First-principles data

At the transition-state theory on r²SCAN+rVV10 level, MoOF4 adsorbed on a full inhibitor layer of acetic acid (bound by AcOH + OH* → C2H3O2* + H2O; 3.4 per nm²), less one molecule per cell, on amorphous SiO2 with 4.1 OH/nm² (1.45 nm² cell) (remark: not checked against measurements; one patch of a glass that a learned potential made; the slab has a lower form; with estimated vibrations) shows a Arrhenius activation energy of molecular desorption (400 °C) of 1.08 eV, a log10 of the prefactor of molecular desorption in s⁻¹ (400 °C) of 17.9, a log10 of the rate constant of molecular desorption in s⁻¹ (250 °C) of 7.5, a log10 of the rate constant of molecular desorption in s⁻¹ (400 °C) of 9.8 and a log10 of the rate constant of molecular desorption in s⁻¹ (550 °C) of 11.3. According to rev-vdW-DF2, MgCp2 adsorbed on bare NiSi(010), in the setting Pnma, whose b is the shortest axis (coverage 0.89 per nm², intact) (remark: may include a relaxation of the slab itself; partly dissociated, with a bond stretched by over 18%; the thin slab distorts; the surface is metastable, as it has a lower form; at best metastable, as a reacted form is lower in r2SCAN+rVV10) has a shortest bond from adsorbate Mg to surface Ni of 2.68 Å. According to DFT-LDA, perovskite SrTiO3 with 3 Ba for Sr in 8 formula units (one quasi-random cell, stress-free, space group Cm, pseudocubic axes a ≤ b ≤ c) (remark: not checked against measurements; the cell is polar, so this may be a frozen ferroelectric's response; omits the quantum motion that keeps real SrTiO3 non-polar; includes local shifts around the defects) has an ionic polarization from formal charges of 11.1 μC/cm². According to HSE06-D3//r²SCAN+rVV10, Ti(NMe2)4 adsorbed on β-Si3N4(0001) with 6.0 OH and 6.0 NH per nm² (coverage 0.67 per nm², intact) (remark: not checked against measurements; the surface is metastable, as it has a lower form; at best metastable, as a reacted form is lower in r2SCAN+rVV10) has an adsorption energy (negative if bound) of -0.99 eV. At the B2GP-PLYP-D3(BJ)//ωB97X-D3(BJ) level, the gas-phase ion-pair formation e⁻ + AsOCl3 → AsOCl2⁺ + Cl⁻ + e⁻ (remark: not checked against measurements) shows a thermochemical threshold energy at 0 K of 8.80 eV. According to r²SCAN+rVV10, the reaction SiH3(NiPr2) → SiH3* + NiPr2* (dissociative adsorption) on O-precovered Ru(0001) (0.25 ML, hcp hollows, 2×2 overlayer) (1.01 nm² cell) (remark: not checked against measurements; other bonds change too) has a reaction energy (from the separated reactants to the product) of -1.25 eV. According to LAK on r²SCAN geometries, an O atom (bonded to 2 In and 1 Ga; 2.81 Å from the defect) at an O vacancy (charge 0; the missing O was bonded to 1 In, 2 Ga and 1 Zn; nearest metals Ga at 1.5 Å, Ga at 1.7 Å, Zn at 2.2 Å, In at 2.4 Å and Ga at 3.5 Å) in amorphous InGaZnO4 (remark: such values missed their lab check; a learned potential made the glass) has a quadrupole coupling C_Q of ¹⁷O of 4.22 MHz. According to RPBE//r²SCAN+rVV10, the reaction HF(g) → HF(surface, split or whole) on AlN(10-10), with one F on each top Al and one H on each top N, after adsorbing 8.6 HF per nm² (0.93 nm² cell) (remark: not checked against measurements; a rebuilt layer, which a real surface needn't reach) has a mean reaction energy (from zero up to this coverage) of -1.01 eV and a mean reaction energy (from 6.5 per nm² up to this coverage) of -1.44 eV. According to DD-PBE0 on HSE06 geometries, the O_C–V_Si center in 4H-SiC (4H polytype, charge +1, spin 3/2, on the hexagonal site of C and the quasi-cubic site of Si, about Cs symmetry, nucleus: C with 4 Si at 1.86 to 1.95 Å, 3.12 Å from the atom with the most spin) (remark: a state with opposed spins is lower; not HSE06's ground state) has an isotropic ¹³C hyperfine coupling a of 11.2 MHz, an axial ¹³C hyperfine coupling b (A∥ = a + 2b) of -0.92 MHz and a net spin on the atom (in its Voronoi cell) of 0.049 electrons. At the rev-vdW-DF2//r²SCAN+rVV10 level, the reaction Cu* + 2 Cl* + 2 HBr(g) → Cu vacancy + CuBr2(g) + 2 HCl(g) at a top Cu atom (originally bonded to 4 Cl) on CuCl2(001) (1.67 nm² cell) (remark: r2SCAN+rVV10 missed its lab check on which materials etch; a lower magnetic state may exist; its electronic state is in doubt) shows an overall reaction energy per atom removed of 2.34 eV. At the PBEsol ΔSCF on HSE06 geometries level, an N atom (bonded to 3 Si at 1.70 to 1.82 Å; 5.8 Å into the amorphous Si3N4 from the interface) in a stack of SiO2 on Si3N4 (remark: atoms' shifts narrowly missed their lab check; one small model of the interface) shows a core-level N 1s binding-energy shift (relative to the mean line inside the amorphous Si3N4) of 0.33 eV, an initial-state part of the N 1s shift (relative to the mean line inside the amorphous Si3N4) of 0.34 eV and a final-state (screening) part of the N 1s shift (relative to the mean line inside the amorphous Si3N4) of -0.01 eV. According to r²SCAN+rVV10, Pca2₁ Hf0.5Zr0.5O2 with 6.25% C on the cation sites (stress-free, one quasi-random Hf15Zr15C2O64 cell) has a mean Bader charge of C of 2.36 e, a mean Bader charge of Hf of 2.73 e, a mean Bader charge of Zr of 2.69 e and a mean Bader charge of O of -1.34 e. According to B2GP-PLYP-D3(BJ)//ωB97X-D3(BJ), the gas-phase dissociative electron attachment e⁻ + AsH(SiH3) → As(SiH3) + H⁻ (remark: not checked against measurements) has a thermochemical threshold energy at 0 K of 2.33 eV. At the r²SCAN+rVV10 level, a shorted capacitor of polar (Pca21) Hf0.5Zr0.5O2 (111) between Pt(111) electrodes (6 cation planes thick, ordered alloy, fcc Pt strained to fit the film, abrupt single-domain model, polarization counted from cubic fluorite) (remark: not checked against measurements) shows a lower principal strain of the electrode to fit the film (positive if tensile) of -3.1 % and a higher principal strain of the electrode to fit the film (positive if tensile) of -0.5 %. At the optB88-vdW//rev-vdW-DF2 level, the reaction SiH2SiH2* → 2 SiH2* on Si-terminated Mo3Si(110) (remark: not checked against measurements) shows a reaction energy (each species adsorbed separately) of -0.23 eV. At the r²SCAN on r²SCAN+rVV10 geometries level, a free-standing (010) film of 6 cation layers cut from polar orthorhombic (Pca21) HfO2 (polar axis c, with 1 × (O replaced by NH) on each face per 26 Å² cell) (remark: not checked against measurements; sensitive to the arrangement of H) shows a magnitude of the difference between its faces' vacuum levels of 0.00 eV. At the RPBE on rescaled r²SCAN geometries level, a free-standing 1.05 nm thick (110) film of RuAl (space group Pm-3m) (5 atomic layers, with 7.9 F atoms/nm² adsorbed in an ordered layer on the top face, 300 K, current along [1-10]) (remark: not checked against measurements; functionals differ widely on its moments) shows a ballistic conductance per width of 10.3 G₀/nm, a ballistic conductance per cross-sectional area of 0.748 ×10¹⁵ S/m², a ratio to the bulk's ballistic conductance per area of 0.563, a ratio to the bulk's conductivity (at the same constant relaxation time) of 0.338 and a ratio to the clean film's ballistic conductance (along the same crystal direction) of 0.824. At the scalar-relativistic PBE0 level, an isolated pair of neutral Be and Ba atoms (lowest electronic state found, classical scattering by the repulsive part of the potential, by centre-of-mass energy) (remark: not checked against measurements) shows a momentum-transfer cross section (at 100 eV) of 2.88 Å², a momentum-transfer cross section (at 300 eV) of 1.48 Å², a momentum-transfer cross section (at 1000 eV) of 0.645 Å² and a momentum-transfer cross section (at 3000 eV) of 0.262 Å². According to HSE, wurtzite AlN with Ca on 12.5% of the cation sites and Ti on 12.5% of the cation sites (stress-free, one quasi-random Al36Ca6Ti6N48 cell, single domain) (remark: not checked against measurements) has an elastic constant C11 of 312 GPa, an elastic constant C12 of 140 GPa, an elastic constant C13 of 115 GPa, an elastic constant C33 of 266 GPa and an elastic constant C44 of 96 GPa. At the HSE06 ΔSCF on r²SCAN geometries level, interstitial C next to interstitial H in C (space group Fd-3m) (charge +1, atom: C with 1 H at 1.01 Å and 3 C at 1.30 to 1.45 Å, part of the defect) (remark: such values missed their lab check; it made C-H's shift too negative) shows a core-level C 1s binding-energy shift (relative to the perfect crystal) of -0.78 eV. At the ωB97X-D3(BJ) level, gaseous CClI2⁺ (singlet, cation of: chlorodiiodomethyl radical) shows a Hirshfeld charge on the C atom of 0.01 e, a Hirshfeld charge on the Cl atom of 0.23 e and a Hirshfeld charge on each I atom of 0.38 e. At the optB88-vdW//rev-vdW-DF2 level, I-precovered Ir(111) (6.8 I per nm²) with adsorbed H2 (1.03 nm² cell) (remark: a rough estimate, and no saddle) shows an energy to press the molecule through the layer, relative to the gas of 0.64 eV. According to rev-vdW-DF2//r²SCAN+rVV10, benzene adsorbed on Si(100)-(2×1), with one Cl on each dimer atom (coverage 0.85 per nm², intact) (remark: not checked against measurements) has an adsorption energy (negative if bound) of -0.26 eV. At the ωB97M(2) with measured sublimation enthalpies and rev-vdW-DF2's formation energy of the solid level, the reaction Ni(acac)2(g) + 3 H2(g) + 2 SiH4(g) → NiSi2(s) + 5 C2H4(g) + 4 H2O(g) (acac: acetylacetonate) (remark: the same calculation in ωB97M-V missed its lab check) shows a reaction enthalpy at 298 K of -0.50 eV.